First-principles data

Hf6In2S in Fm-3m, (111) surface, 5.3 Å film by HSE => calculated bandgap 0.0 eV
Pd2GeO6 in C2/m by HSE06+D3(BJ) => calculated bandgap 2.9 eV
Cu2HfSe3 in P2_1/m, Cu_Hf[0], 24-atom cell by HSE06+D3(BJ) (remark: doubtful: a missing or small moment may come from starting with too little spin, or none) => calculated width of the largest electronic gap close to EF 0.767 eV, calculated energy gap between occupied and unoccupied states 0.000 eV, net magnetic moment of the simulation cell (spin only) 0.000 μ_B, maximum local spin moment 0.000 μ_B
Ti2WCo3Ge3 in Amm2 by HSE => mean density of states in a window of roughly ±0.2 eV centred on EF 0.394 states/eV per atom, spin polarization near the Fermi level 9.04 %, maximum local spin moment 1.611 μ_B
Mo4P3As5 in Cm by HSE => mean density of states in a window of roughly ±0.4 eV centred on EF 0.204 states/eV per atom
La3Ru2Cu4 (001) in C2/m, 8.0 Å film by TASK => calculated bandgap 0.0 eV
Na2AuSn3 in P6_3/mmc by SG4 => formation energy -0.3 eV atom⁻¹
Sc3PdAl3Si2 (10-10) in P-62m, 22.8 Å film by HSE => mean density of states in a window of roughly ±0.2 eV centred on EF 0.269 states/eV per atom
HfZr2Ga2 (100) in P4/mbm, 3.6 Å film by HSE => work function φ 3.8 eV
BaAuGa2, (001)-oriented slab, about 14 Å thick (on the ordered crystal's own axes), with Cd for the outermost Ga by GGA-PBEsol => mean density of states in a window of roughly ±0.2 eV centred on EF 0.578 states/eV per atom
TiVO4 in Pca2_1, Cr_V, 12.5% Cr by GGA-PBEsol => net magnetic moment of the simulation cell (spin only) 9 μ_B, maximum local spin moment 2.235 μ_B
ScRh2Pt in P4/mmm by r²SCAN => a 3.942 Å, unit-cell edge length c 3.882 Å
BaSr in P63/mmc, neutral Ba vacancy, 36-atom cell, Ba-rich by GGA-PBEsol => defect formation enthalpy ΔHf 1.1 eV
GeSi7 in P-4m2, Sn substituting for Ge, 1 in 4 by PET-MAD-S 1.6 (machine-learned potential) => substitution energy E_sub 0.6 eV
HfZr2S6 in R-3, ultrathin sheet, 1 layer by r2SCAN+rVV10 => E_vac − E_CBM 5.2 eV
Fe12Co3Ni in Pm-3m by r²SCAN => atomic volume 11 Å³ per atom
orthorhombic magnesium silicon nitride, Mn_Mg, 1 in 8 by TPSS (remark: doubtful: it includes the strain energy of another functional's geometry) => substitution energy E_sub 2.1 eV
Mg3HgTeSe3 in R3m by GGA-PBEsol (remark: doubtful) => mean high-frequency relative permittivity 6.571, directionally averaged long-wavelength refractive index 2.563
Sr2Ag5Al3 in C222 by HSE => mean density of states in a window of roughly ±0.4 eV centred on EF 0.278 states/eV per atom
YCr2O6 (10-11) in P-31m, 12.7 Å film by HSE => total magnetic moment per atom 0.3 Bohr magnetons per atom
Cd6S2Se3Te in Cm, P substituting for Se (site 2 of 3), 1 in 9 by r²SCAN => substitution energy E_sub 2.2 eV
Co8Ga in I4/mmm by GGA-PBEsol => mean density of states in a window of roughly ±0.4 eV centred on EF 1.060 states/eV per atom, spin polarization near the Fermi level -50.05 %, maximum local spin moment 1.514 μ_B
Rh2Pd in P-3m1, Ag_Pd, 1 in 9 by GGA-PBEsol => substitution energy E_sub 0.5 eV
Hf2Zr2S7Te in Pm, vanadium at the Zr position (next to 4 S and 2 Te), 1 in 4 by r2SCAN+D3(BJ) (remark: doubtful) => mean density of states in a window of roughly ±0.4 eV centred on EF 0.142 states/eV per atom, net magnetic moment of the simulation cell (spin only) 1.271 μ_B, maximum local spin moment 1.492 μ_B
Al6As5Sb in C222, Sb_Al[0] (next to 4 As), 24-atom cell, from the pure elements by MACE-MPA-0+D3(BJ) (machine-learned potential) => defect formation enthalpy ΔHf 1.6 eV
Si6Ge5Sn in Pm, B_Si (site 4 of 6), 1 in 24 by r²SCAN => a 6.852 Å, cell length b 3.945 Å, unit-cell edge length c 9.702 Å, doped-site bond distance d_avg, averaged over the 4 nearest neighbours 2.102 Å, per-atom volume change ΔV/V0 -1.928 %
Ir7SbSi10 in P1, far pair by LAK (remark: doubtful: the cells may differ in a second way, such as a distortion that only some of them made, so their differences needn't come from the stated change) => mean density of states in a window of roughly ±0.4 eV centred on EF 0.214 states/eV per atom
Rb2CuF5 in P4/mmm, v_Rb[0], 32-atom cell by GGA-PBEsol => calculated energy gap between occupied and unoccupied states 0.000 eV
RbAlSbH in R3m, neutral Rb vacancy, 32-atom cell, from the pure elements by GAM (remark: doubtful: it includes the strain energy of another functional's geometry) => defect formation enthalpy ΔHf 1.6 eV
Hf4BN2 in Cmcm by r²SCAN (remark: doubtful: the average over energy may be far from the value at the Fermi level itself, and can even change the other way) => mean density of states in a window of roughly ±0.4 eV centred on EF 0.332 states/eV per atom
fcc iron in Fm-3m by LDA => mean density of states in a window of roughly ±0.4 eV centred on EF 1.825 states/eV per atom, spin polarization near the Fermi level -13.22 %, maximum local spin moment 2.412 μ_B; vs expt.: ordered moment 0.7 μB (γ, for Fe, neutron diffraction)
In4P3Sb in Amm2 by B3PW91 => calculated width of the largest electronic gap close to EF 0.892 eV, calculated energy gap between occupied and unoccupied states 0.892 eV